Simulation summary

monoclinic WNb in #11 by DFT-r2SCAN → calculated energy gap 0.00 eV
Ge4Si3C in Pm by HSE12 → calculated energy gap 0.00 eV
rhombohedral LaYS2 in #160 by PET-OMat-S (machine-learned potential) → formation energy -2.04 eV atom⁻¹
cubic RuSn in #221 by DFT-PBEsol → bulk modulus B 193 GPa
Mg3Pt2Ag in P4/mmm by DFT-PBEsol → second-order elastic constant C33 114.7 GPa, second-order elastic constant C44 69.74 GPa, direction-averaged Drude plasma frequency 6.625 eV, ωp (basal plane) 6.146 eV, free-carrier plasma energy in the c direction 7.493 eV, orientation-averaged ρλ product 12.05 10⁻¹⁶ Ω m²
monoclinic HfTi3O8 in #6 by DFT-PBEsol → calculated energy gap 2.95 eV
monoclinic YScCu2Te4 in #10 by DFT-r2SCAN → formation energy -0.99 eV atom⁻¹
cubic In4Pd4BiSb3 in #215 by AM05 → near-Fermi-level density of states (DOS, window half-width ≈ 0.4 eV) 0.409 states/eV per atom